First-principles data

crystal & symmetry & theory & V/N [Å^3/atom] \\
\hline
Mg2CoO4 & P4122 & r²SCAN+U & 10.0 \\